DFT results

monoclinic Ti3TaNb2C6 (P2/m) by LDA (VWN) (remark: doubtful: it includes the strain energy of another functional's geometry) => energy of mixing from TiTaC2 and TiNbC2 in the P2/m structure 0.616 meV/atom